First-principles data

Crystal  Space group  System  Functional  Remark  Result
Co2PtNiGe8  C2/m, No. 12  +1.6% (001) biaxial strain  DFT (r2SCAN)  -  electronic density of states near the Fermi level (within about 0.4 eV) 0.303 states/eV per atom; E_strain 4.080 meV/atom; avg. in-plane stress (+ = tension) 2.651 GPa
Mn2BiCl  P4mm  -  TPSS  doubtful  electronic density of states near the Fermi level (within about 0.4 eV) 0.584 states/eV per atom
PtNi3Si4  Pmc2_1, No. 26  -1.5% (001) biaxial strain  DFT-PBE  -  electronic density of states near the Fermi level (within about 0.4 eV) 0.282 states/eV per atom; avg. in-plane stress (+ = tension) -4.199 GPa
Ga5SbSe2Te7  P3m1, No. 156  -  rVV10  -  electronic density of states near the Fermi level (within about 0.4 eV) 0.448 states/eV per atom